Computed values

compound, symmetry, experiment, theory, electronic permittivity, refractive index, birefringence, reflectance below the gap, electronic polarisability [Å³ per formula unit]
zircon-type LuPO4, #141, "refractive index 1.855 (at 589 nm, along c)", hybrid DFT (HSE06), 3.06, 1.75, 0.090, 0.074, 6.69